Calculated properties

Q: What does r²SCAN give for a dilute As impurity in TiIrSi (Pnma, No. 62)?
A: The As solution enthalpy is -0.54 eV, the E_sol(As) at the solubility limit is 0.44 eV and the As impurity relaxation volume Ω_rel is 2.1 Å3.